Calculated properties

compound; case; theory; remark; thermochemical threshold energy at 0 K [eV]
the gas-phase dissociative ionization e⁻ + BaF → Ba⁺ + F + 2 e⁻; -; r²SCAN-D4//ωB97X-D3(BJ); not checked against measurements; 11.28
gas-phase dissociative electron attachment e⁻ + SnMe3(OSiH3) → SnMe2(OSiH3) + CH3⁻; -; r²SCAN-D4//ωB97X-D3(BJ); not checked against measurements; 2.78
the gas-phase dissociative electron attachment e⁻ + Sr(C5Me5) → Sr + C5Me5⁻; -; ωB97M-V//ωB97X-D3(BJ); not checked against measurements; 1.19
dissociative electron attachment to gas-phase Rh(O2CH)3 producing Rh(O2CH)2⁻ and O2CH; -; PBE0-D3(BJ)//ωB97X-D3(BJ); not checked against measurements; 1.00
gas-phase dissociative electron attachment e⁻ + SMe → CH3⁻ + S; parent molecule: methanethiyl radical; B2GP-PLYP-D3(BJ)//ωB97X-D3(BJ); not checked against measurements; 3.05
gas-phase ion-pair dissociation e⁻ + AsOCl3 → AsOCl2⁺ + Cl⁻ + e⁻; -; CCSD(T)//ωB97X-D3(BJ); not checked against measurements; 8.83
gas-phase dissociative ionization e⁻ + MoO2Cl(NEt2) → MoO2Cl⁺ + NEt2 + 2 e⁻; -; PBE0-D3(BJ)//ωB97X-D3(BJ); not checked against measurements; 12.97
the gas-phase dissociative ionization e⁻ + MeSO3H → CH3SO3 + H⁺ + 2 e⁻; parent molecule: methanesulfonic acid; r²SCAN-D4//ωB97X-D3(BJ); not checked against measurements; 17.79
gas-phase dissociative electron attachment e⁻ + InMe2(OH) → InMe2 + OH⁻; -; CCSD(T)//ωB97X-D3(BJ); not checked against measurements; 2.27
reaction CFI3(g) + e⁻ → CI3(g) + F⁻(g); -; B2GP-PLYP-D3(BJ)//ωB97X-D3(BJ); not checked against measurements; 0.77
the gas-phase dissociative electron attachment e⁻ + nHexNH2 → CH3CH2CH2CH2CH2CHNH2⁻ + H; parent molecule: hexylamine; r²SCAN-D4//ωB97X-D3(BJ); not checked against measurements; 4.05
gas-phase ion-pair production with cation rearrangement (e⁻ + Si(O)HBr → Si(O)H⁺ + Br⁻ + e⁻); -; B2GP-PLYP-D3(BJ)//ωB97X-D3(BJ); not checked against measurements; 6.77